Calculated properties

The (100) surface of Au5Cu2 in C2/c (12.6 Å film) was studied in HSE06 hybrid DFT, where its calculated E_gap equals 0.00 eV.
HfAuIn in F-43m was studied in HISS, where its calculated widest gap in the density of states around EF equals 0.624 eV and its calculated HOMO-LUMO energy gap ΔEHL equals 0.624 eV.
Cu4BaP2 in C2/m was studied in r2SCAN meta-GGA, where its electronic DOS in a window of about ±0.2 eV centered on the Fermi energy equals 0.356 states/eV per atom.
Within DFT-LDA, Cs2BrClF12 in R-3 (remark: doubtful) is found to have an electron effective mass of 3.62 m₀.
The (110) surface plane of SnGaIrCa in Cmc2_1 (t_film = 11.8 Å) was studied in DFT (PBEsol), where its E_surf equals 1.27 J/m2.
Within HSE06 hybrid DFT, H incorporated on the Ge sublattice (site 2 of 5) in Si6CGe5 in Pm (substitution level 1/20) is found to have an electronic DOS in a window of about ±0.4 eV centered on the Fermi energy of 0.103 states/eV per atom.
Within r2SCAN meta-GGA, Zn4Pd5Sc in P4/mmm is found to have a V/N of 14.7 Å³ per atom.
Within r2SCAN meta-GGA, the (111) surface of MgGa3 in Pm-3m (7.2 Å film) is found to have a calculated E_gap of 0.00 eV.
Within DFT (PBEsol), S incorporated on the O sublattice (next to 1 Ni) in Bi2NiO6 in P4_2/mnm (substitution level 1/24) (remark: doubtful: the cell isn't fully relaxed) is found to have an electronic DOS in a window of about ±0.4 eV centered on the Fermi energy of 0.382 states/eV per atom, a spin polarization near the Fermi level of 12.14 %, a total spin magnetic moment of the cell of 3.377 Bohr magnetons and a largest single-site spin moment (m_max) of 0.947 Bohr magnetons.
K incorporated on the Na sublattice (4-fold site) in Sn12SrNa10 in I-43m (substitution level 1/20) was studied in DD-r2SCANH, where its calculated widest gap in the density of states around EF equals 1.222 eV and its calculated HOMO-LUMO energy gap ΔEHL equals 1.222 eV.
Cu2C3S3 in P-1 was studied in r2SCAN-L, where its electronic DOS in a window of about ±0.4 eV centered on the Fermi energy equals 0.224 states/eV per atom.
Within MACE-MPA-0 (machine-learned potential), BeK2GeCl6 in R3 (remark: doubtful: it relaxed to a cell whose proportions differ from the given one's by over 8%) is found to have a C44 of 3.53 GPa, a Hill-averaged Poisson ratio of 0.360, a longitudinal sound velocity vl (polycrystalline) of 2.678 km s⁻¹, an isotropic aggregate VS of 1.253 km s⁻¹ and a Debye characteristic temperature from elastic data of 129.8 K.